First-principles data

α-cristobalite SiO2(101) at a hydroxyl coverage of 4.9 nm⁻² (one OH per silanol Si), reaction Sn-O-H* + SiCl4 → Sn-O-SiCl3* + HCl (next cycle's ligand exchange; following O-H* + SnCl4 → O-SnCl3* + HCl and then O-SnCl3* + H2O → O-SnCl2(OH)* + HCl and then O-SnCl2(OH)* + H2O → O-SnCl(OH)2* + HCl and then O-SnCl(OH)2* + H2O → O-Sn(OH)3* + HCl; the grafted Sn is bonded to one O and one OH of the surface), 1.63 nm² cell | r2SCAN+rVV10 (remark: the starting surface has a lower form; so low a frequency is only rough) | lower bound on the transition state's imaginary frequency: 127 cm-1
pristine Cu(100), ordered monolayer of the thiol C11H22S (R-SH → RS* + ½ H2, R = undec-10-enyl), 4.51 molecules per nm², 2 per cell | BEEF-vdW on rev-vdW-DF2 geometries (remark: not checked against measurements; without the metal adatoms that real thiolates bind) | reaction energy per molecule (from the uncoated surface and the gas, negative if favourable): -1.73 eV
layered hexagonal ZnO doped with 25 cat% Mn, held flat, stress-free, one quasi-random Zn36Mn12O48 cell | r2SCAN+rVV10 | effective coordination number of Zn: 4.4 | mean bond length of Zn: 2.032 Å | effective coordination number of Mn: 4.8 | mean bond length of Mn: 2.102 Å | effective coordination number of O: 4.5 | mean bond length of O: 2.049 Å
amorphous multicomponent oxide with In, Ga and Zn cations in a mole ratio of 2:1:3, O atom (bonded to 1 In and 3 Zn; 3.89 Å from the defect) at interstitial H (charge +1; as a hydroxyl; nearest metals Ga at 2.2 Å, Zn at 2.4 Å, Zn at 2.6 Å, Ga at 2.9 Å and In at 2.9 Å) | DFT-r2SCAN (remark: not checked against measurements; a learned potential made the glass; without the cell's charged background, about 0.2 eV higher per unit of positive charge; with the core hole its sign may differ) | initial-state O 1s binding-energy shift (relative to its element's mean in the defect-free film): 0.40 eV | initial-state O 1s binding-energy shift (relative to the same atom without the defect): 0.28 eV
gallium zinc oxide (amorphous, 1 Ga per 2 Zn), Zn atom (bonded to 3 O; to 4 O without the defect; 2.47 Å from the defect) at an O vacancy holding one H (charge +1; as H on metal; the missing O was bonded to 1 Ga and 3 Zn; nearest metals Zn at 1.7 Å, Zn at 2.3 Å, Zn at 2.5 Å, Zn at 2.6 Å and Ga at 3.3 Å) | DFT-r2SCAN (remark: not checked against measurements; a learned potential made the glass; includes a lasting rearrangement of the glass; without the cell's charged background, about 0.2 eV higher per unit of positive charge; with the core hole its sign may differ) | initial-state Zn 1s binding-energy shift (relative to its element's mean in the defect-free film): 0.62 eV | initial-state Zn 1s binding-energy shift (relative to the same atom without the defect): 0.74 eV
amorphous multicomponent oxide with In, Ga and Zn cations in a mole ratio of 4:1:1, O atom (bonded to 1 In, 1 Ga and 2 Zn; 3.88 Å from the defect) at interstitial H (charge -1; as H on metal; nearest metals In at 1.8 Å, Zn at 2.0 Å, In at 2.6 Å, Ga at 3.0 Å and Ga at 3.2 Å) | DFT-r2SCAN (remark: not checked against measurements; a learned potential made the glass; usually not the lowest form at this charge; without the cell's charged background, about 0.2 eV higher per unit of positive charge; with the core hole its sign may differ) | initial-state O 1s binding-energy shift (relative to its element's mean in the defect-free film): -0.17 eV | initial-state O 1s binding-energy shift (relative to the same atom without the defect): -0.11 eV
Al3Zr (I4/mmm), free-standing 0.94 nm diameter [100] nanowire, D023 structure, 16 atoms per repeat, as Al12Zr4 | DFT-r2SCAN | share of the bulk's bonds lost in the ideal cut (bonds of up to 3.4 Å): 31 % | share of undercoordinated atoms in the ideal cut: 88 %
hafnon (hafnium silicate), silicon-silicon pair (Si_Hf–Si_Hf), charge -1, spin 1/2, about C1 symmetry, nucleus: Hf with 8 O at 2.06 to 2.31 Å, 3.19 Å from the atom with the most spin | r2SCAN on HSE06 geometries (remark: this charge is never the stable one) | net spin on the atom (in its Voronoi cell): 0.000 electrons
Ru(EtCp)2 adsorbed on Al-terminated RuAl(100) precovered with 6.2 CH3 per nm², 1.61 nm² cell | RPBE//rev-vdW-DF2 (remark: the same calculation in rev-vdW-DF2 missed its lab check on clean surfaces; it binds differently on the clean surface) | change in adsorption energy from the clean surface (positive if weaker): 0.99 eV
bare (0001) face of beta-Si3N4, Si atom (in C6H18N3Si; bonded to H and 3 N, and to N of the surface) of reacted SiH(NMe2)3 (split into C6H18N3Si (on N and Si) and H (on N)), coverage 0.67 per nm² | r2SCAN ΔSCF on r2SCAN+rVV10 geometries (remark: not checked against measurements; the surface is metastable, as it has a lower form; other products may be lower) | core-level Si 2p3/2 binding-energy shift (relative to Si bonded to H and 3 N in gaseous SiH(NMe2)3): 1.25 eV | initial-state part of the Si 2p3/2 shift (relative to Si bonded to H and 3 N in gaseous SiH(NMe2)3): 2.66 eV | final-state (screening) part of the Si 2p3/2 shift (relative to Si bonded to H and 3 N in gaseous SiH(NMe2)3): -1.41 eV
bare Si(100), with buckled dimers (p(2×2)), one impact of a neutral 50 eV Kr atom, incident along the normal, aimed at a point 0.1 Å from the highest Si atom, on a line that passes 0.10 Å from Si at the top and 1.82 Å from Si 1.4 Å below the top, slab at 0 K | RPBE on r2SCAN geometries (remark: not checked against measurements; the slab is thin for this impact; not converged with the k-mesh; one trajectory, not a mean) | lasting energy change (of the relaxed slab holding the Kr and whatever left it, at rest, over the untouched slab and the free projectile): 11.91 eV
sodium and boron co-doped zinc blende ZnO, 4.17 at.% Na and 4.17 at.% B on the cation sublattice, stress-free, one quasi-random Zn44Na2B2O48 cell | r2SCAN+rVV10 | volume per cation site: 22.91 Å³
0.25 ML O(fcc)/Ir(111)-(2×2), Si atom (bonded to 2 C and 2 Cl) of intact adsorbed SiMe2Cl2, coverage 0.98 per nm² | RPBE ΔSCF on r2SCAN+rVV10 geometries (remark: its lab check passed, but had no case like this; at best metastable, as a reacted form is lower) | core-level Si 2p3/2 binding energy (from the Fermi level, calibrated to one measured line): 101.62 eV
ZnTe:Br (F-43m, N_Br = 5.6×10²⁰ cm⁻³, 3.12% of Te sites), periodic array of neutral dopants, at the undoped r2SCAN+rVV10 lattice, no spin-orbit coupling | HSE06 on r2SCAN geometries (remark: this method missed its lab check; the Fermi level is uncertain; the sampled k-points may miss some valleys) | Fermi level above the valence band edge: 2.893 eV | rise of the absorption edge: 0.676 eV
SiH3N(CH3)2* → N(CH3)2* + SiH3* on Si-terminated TaSi2(10-12) with 7.9 CH3O nm⁻² preadsorbed, 1.53 nm² cell | harmonic transition-state theory on optB88-vdW//rev-vdW-DF2 (remark: the same calculation in rev-vdW-DF2 missed its lab check on clean surfaces' barriers; the layer has a lower arrangement that the search missed; the surface itself rearranges; counts from the reactant's rearranged layer; the top may be too high, as its layer is in a higher form than the reactant's; the search may have missed a lower arrangement of the layer; may include a further rebuilding of the surface; only an estimate, as no saddle converged; may be too fast, as any rise to the separated fragments isn't counted) | log10 of the reaction probability per collision from the gas (300 °C, if the layer doesn't block it): -17.1
protolysis VOCl3 + CH3CH(CH3)OH → VO(CH3CH(CH3)O)Cl2 + HCl (gas phase) | PBE0-D3(BJ)//ωB97X-D3(BJ) (remark: the same calculation in ωB97M-V missed its lab check on transition metals' reaction enthalpies) | reaction enthalpy at 298 K: -26.4 kJ/mol
zinc-blende GaP (F-43m), W on Ga's site, charge +1, spin 1, about Td symmetry, nucleus: P with 4 Ga at 2.35 to 2.37 Å, 5.94 Å from the atom with the most spin, mean of 12 alike | DD-PBE0 on HSE06 geometries | net spin on the atom (in its Voronoi cell): 0.005 electrons
ferroelectric Pca2_1 ZrO2(001) film sandwiched between Ti-terminated TiN(111) electrodes under short-circuit conditions, 10 cation planes thick, rock-salt TiN strained to fit the film, abrupt single-domain model, polarization counted from cubic fluorite | r2SCAN+rVV10 (remark: not checked against measurements) | lower principal strain of the electrode to fit the film (positive if tensile): 1.7 % | higher principal strain of the electrode to fit the film (positive if tensile): 1.9 %
TaN (P-6m2), Zn on N's site, rich limits set by the pure elements or spontaneous vacancies, ignoring other compounds | RPBE on r2SCAN geometries (remark: not checked against measurements; may not be converged with the cell's size) | solution energy (Ta-rich, Zn from bulk Zn): 6.64 eV | solution energy (N-rich, Zn from bulk Zn): 8.53 eV
I41/amd TiO2 (anatase) as a freestanding (101) slab 6 cation layers thick, 2×1 cell, bare, doped with 1 La for Ti and 1 interstitial H per 39 Å² cell, dopants in the outermost cation layer | r2SCAN+rVV10 (remark: not checked against measurements) | solution energy (taking up hexagonal La2O3 and H2O and giving off rutile TiO2): -0.128 eV per La | change on doping in the vacuum-level step (face near the dopants minus far face): -2.28 eV
monoclinic HfO2(-111) with a hydroxylated surface: terminal OH 2.3 nm⁻², bridging OH 2.3 nm⁻², H2O 2.3 nm⁻², reaction O-H* + Ti(OiPr)4 → O-Ti(OiPr)3* + iPrOH (first ligand exchange), 1.31 nm² cell | transition-state theory on HSE06-D3(BJ)//r2SCAN+rVV10 (remark: r2SCAN+rVV10 missed its lab check on barriers; a higher saddle may lie on the way) | log10 of the rate constant of crossing the barrier in s⁻¹ (from the adsorbed state, 100 °C): 4.3 | log10 of the rate constant of crossing the barrier in s⁻¹ (from the adsorbed state, 200 °C): 6.1 | log10 of the rate constant of crossing the barrier in s⁻¹ (from the adsorbed state, 300 °C): 7.3 | log10 of the rate constant of crossing the barrier in s⁻¹ (from the adsorbed state, 400 °C): 8.1
Cd-doped wurtzite ZnS with Cd on 4.17% of cation sites, stress-free, one quasi-random Zn46Cd2S48 cell, uniform polarization reversal through the layered hexagonal structure | HSE06 on r2SCAN+rVV10 geometries | calculated band gap (at the transition state): 2.56 eV
tetragonal titanium aluminide (P4/mmm), C atoms dispersed at random in the lattice interstices, 5.9 per 100 lattice sites | LDA on PBEsol geometries | density of states at the Fermi level: 0.81 states/(eV atom)
amorphous multicomponent oxide with In, Ga and Zn cations in a mole ratio of 1:2:1, Zn atom (bonded to 4 O; 3.88 Å from the defect) at an O vacancy (charge 0; the missing O was bonded to 2 Ga and 2 Zn; nearest metals Ga at 1.3 Å, Zn at 1.8 Å, Zn at 2.0 Å, Ga at 2.4 Å and Ga at 3.2 Å) | HSE06 on r2SCAN geometries (remark: such values missed their lab check; a learned potential made the glass; includes a lasting rearrangement of the glass) | quadrupole coupling C_Q of ⁶⁷Zn: 38.4 MHz